Computed values

amorphous 1:3:2 indium-gallium-zinc oxide, O atom (bonded to 1 In, 1 Ga and 1 Zn; 2.98 Å from the defect) at an O vacancy holding one H (charge -1; as H on metal; the missing O was bonded to 2 In and 1 Ga; nearest metals In at 1.4 Å, In at 1.8 Å, Ga at 2.3 Å, Zn at 3.4 Å and Zn at 3.4 Å) | HSE06 on r2SCAN geometries (remark: such values missed their lab check; a learned potential made the glass; metals trap two of the electrons, and in HSE06 such forms are almost never as stable as charge +1) | ¹⁷O quadrupolar coupling constant C_Q: -4.81 MHz